First-principles data

r2SCAN+rVV10, against HSE06's band edges run on Cu3Be2B3Te8 (Pc), interstitial H finished: H⁺ interstitial formation energy at the valence band edge = 1.75 eV
the study of a defect (r2SCAN, against HSE06's band edges) run on K2Cu2HfTe4 (P42/mcm), interstitial H finished: H⁺ interstitial formation energy at the valence band edge = 1.26 eV
r2SCAN, against HSE06's band edges run on SrAgCuTe2 (Pnma, #62), H(i) finished: H⁺ interstitial formation energy at the valence band edge = 1.39 eV
r2SCAN, against HSE06's band edges run on Cu2HgGeTe2S2 (Fmm2, #42), H(i) finished: H⁺ interstitial formation energy at the valence band edge = 0.77 eV
the study of a defect (r2SCAN+rVV10, against HSE06's band edges) run on Cs3CaSn2Br9 (Pnma), interstitial H finished: H⁺ interstitial formation energy at the valence band edge = 0.53 eV, formation energy of the defect with the Fermi level at mid-gap, under growth conditions that favour it = 1.56 eV
r2SCAN+rVV10, against HSE06's band edges run on Mg3CdTe4 (P63/mmc), interstitial H finished: H⁺ interstitial formation energy at the valence band edge = 1.06 eV
the study of a defect (r2SCAN+rVV10, against HSE06's band edges) run on CsTbS2 (R-3m, #166), H(i) finished: H⁺ interstitial formation energy at the valence band edge = 0.00 eV, formation energy of the defect with the Fermi level at mid-gap, under growth conditions that favour it = 1.49 eV
r2SCAN+rVV10, against HSE06's band edges run on LiTlBa2Te3 (Cmce), interstitial H finished: H⁺ interstitial formation energy at the valence band edge = 0.92 eV
r2SCAN+rVV10, against HSE06's band edges run on CaSnTe2 (Fd-3m), interstitial H finished: H⁺ interstitial formation energy at the valence band edge = 1.28 eV
r2SCAN, against HSE06's band edges run on ScZnPO (R-3m, #166), H(i) finished: H⁺ interstitial formation energy at the valence band edge = 1.69 eV
r2SCAN, against HSE06's band edges run on Ag6GeO4(SO4) (I41/amd, #141), H(i) finished: H⁺ interstitial formation energy at the valence band edge = -0.08 eV
r2SCAN, against HSE06's band edges run on Ba3SnTe4 (R3m, #160), H(i) finished: H⁺ interstitial formation energy at the valence band edge = 0.89 eV
the study of a defect (r2SCAN+rVV10, against HSE06's band edges) run on PbTiI6 (P-3m1, #164), H(i) finished: H⁺ interstitial formation energy at the valence band edge = 0.69 eV, formation energy of the defect with the Fermi level at mid-gap, under growth conditions that favour it = 1.94 eV
r2SCAN, against HSE06's band edges run on MgNb4O10 (P1, #1), H(i) finished: H⁺ interstitial formation energy at the valence band edge = -0.09 eV
r2SCAN+rVV10, against HSE06's band edges run on AlNbTe2I5 (C2/m, #12), H(i) finished: H⁺ interstitial formation energy at the valence band edge = 1.17 eV
the study of a defect (r2SCAN, against HSE06's band edges) run on RbCuTe (P63/mmc, #194), H(i) finished: H⁺ interstitial formation energy at the valence band edge = 1.62 eV